O diffusion along the (11-23)[1-100] symmetric tilt grain boundary in hcp Ru
functional: RPBE
remark: the same calculation in r2SCAN missed its lab check
energy difference between substitutional O and the most stable state of O there: 0.13 eV
energy of the O interstitial relative to the lowest-energy O configuration there: 0.00 eV